Simulation summary

When AuKS (space group Cmcm) is calculated with r²SCAN+rVV10, the volumetric mass density is 5.65 g/cm^3, the energy relative to the most stable decomposition products is -22 meV atom⁻¹ and the E$_{coh}$ per atom is 3.45 eV per atom. We ran HSE06 on MnSbS2Br (space group C2/m) and found that its calculated E$_g$^dir is 2.42 eV.